Q: What does DFT (PBEsol) give for AgAuO2Sr (space group C2/c, monoclinic)?
A: The effective mass of electrons is 1.03 m_0.

Task: estimate the DFT (r2SCAN) result for IrO4Ru (space group Cmmm, orthorhombic) ([010] axis strained uniaxially by +2%).
Answer: average DOS within approximately ±0.2 eV of the Fermi level 0.450 states/eV per atom and uniaxial stress σ (positive in tension) 8.371 GPa